Computed values

1. NaRuO2F2 (P21/c): r²SCAN shifted to the HSE06 gap long-wavelength refractive index 2.65, electronic part of the relative permittivity (εel) 7.05, index of refraction at 589 nm 4.04, long-wavelength birefringence 1.028, Δn at 589 nm 2.918, direct absorption onset at α = 1 μm⁻¹ 1.92 eV
2. monoclinic LaCsSiS4 (No. 11): r²SCAN+rVV10 electron m* (∥ b) 1.1 m_0, electron effective mass at 9° from the a axis 1.6 m_0, electron effective mass in a direction tilted 9 degrees from the perpendicular to the ab plane 3.6 m_0
3. orthorhombic C8H16B2CaN4 (No. 68): hybrid DFT (HSE06) computed minimum direct energy gap 4.27 eV, computed band gap in the presence of spin-orbit coupling 4.27 eV
4. orthorhombic Pd2Ge3 (No. 62): DFT (r2SCAN) mean atomic volume 17 Å^3/atom
5. SrBiFeTiO6 (R3): r²SCAN+U shifted to the HSE06 gap long-wavelength refractive index 2.29, electronic part of the relative permittivity (εel) 5.26, index of refraction at 589 nm 2.39, long-wavelength birefringence 0.070, Δn at 589 nm 0.088, Abbe coefficient 17
6. monoclinic InCuSrP2 (No. 12): hybrid DFT (HSE06) computed minimum direct energy gap 1.18 eV, computed band gap in the presence of spin-orbit coupling 0.91 eV
7. monoclinic Y3LiNa2Se6 (No. 12): r²SCAN+rVV10 E_above_hull 7 meV per atom, atomisation energy per atom 4.74 eV/atom, crystal density 4.49 g/cm3
8. Ni2Zn (P-3m1): DFT (r2SCAN) mean atomic volume 11 Å^3/atom